With r2SCAN molecular dynamics, we obtain for one impact of a neutral 25 eV Ar atom on Si(100)-(2×1), with one H on each dimer atom, after adding 5.1 HF per nm² (along the surface normal, aiming point 0.1 Å from the uppermost Si atom, trajectory missing H 1.0 Å above the top by 1.17 Å and H 0.5 Å above the top by 1.29 Å, 0 K slab, depth d > 0 below the host's highest atom, d < 0 above it) (remark: one trajectory, not a mean) a projectile kinetic energy E_k at time 60.7 fs of 0.39 eV, a projectile kinetic energy E_k at time 100.8 fs of 0.38 eV, a projectile kinetic energy E_k at time 181.4 fs of 0.17 eV, a projectile kinetic energy E_k at time 262.3 fs of 0.19 eV, a projectile kinetic energy E_k at time 302.6 fs of 0.27 eV and a projectile kinetic energy E_k at time 384 fs of 0.36 eV.